Simulation summary

Crystal & Symmetry & System & Theory & Refractive index at 193 nm (for photon energies below the direct gap) & Δn at 193 nm (for hν < direct Eg) \\
\hline
cubic scandium digermanate & Fd-3m & gap: own, wavelength: 193, thickness: 500 & r²SCAN with independent particles and r²SCAN0's gap, at 193 nm & 2.257 & 0.000 \\